First-principles data

Crystal, Symmetry, Case, Method, Remark, Computed Eg [eV]
Sc5InN6, #123, "(001) in-plane biaxial strain of -3%, no out-of-plane cell relaxation", HSEsol, -, 0.97
Pb3Cl4Br2, #164, -, HSEsol, -, 3.79
Nb2MoAl7Co, #8, -, DFT-HSE06, -, 0.00
HfSc2Cu, #123, -, MS-PBEl, -, 0.00
K4Li2AlGaP4, I222, +1.5% biaxial strain in the (001) plane, DFT-PBEsol, -, 1.57
ZrCr4Co, P4/mmm, -, DFT-PBEsol, doubtful, 0.00
Hf4CN2, P1, -, HISS, -, 0.00
IrCuAl2, Cmme, -2.4% uniaxial strain along [010], DFT-PBEsol, -, 0.00